Computed values

| formula | symmetry | system | theory | computed Eg [eV] |
|---|---|---|---|---|
| Ac2SiBr2 | No. 164 | - | SCAN0 | 1.68 |
| cubic perovskite NbCaO3 | - | - | optB88-vdW | 0.00 |
| ZrHfN2 | No. 166 | - | revTPSS | 0.00 |
| Pt4RhCuTi6 | No. 69 | - | r2SCAN meta-GGA | 0.00 |
| Sb2Se2Te | No. 166 | uniaxial [0001] strain of -2% | r²SCAN+D3(BJ) | 0.39 |
| ZnLiRbTe2 | No. 119 | - | DD-RSH-CAM | 2.95 |
| ZrScNO2 | No. 24 | - | PBE0 | 4.12 |
| Ta4ReTe10 | Cm | - | DFT (PBEsol) | 0.00 |